Calculated properties

Crystal  System  Method  Remark  Stable charge state with the Fermi level at the valence band maximum of bixbyite In₂O₃ [e]  Equilibrium charge state (EF at the CBM of bixbyite-type In₂O₃) [e]
substitutional N at the O site with added H near the interface between amorphous Al₂O₃ and bixbyite In₂O₃(001)  2.5 Å into the bixbyite In2O3 from interface 1  r2SCAN  one site in one model; shallow levels aren't counted; the passivant doesn't stay bonded at the defect; its depth differs with its charge  4  0.00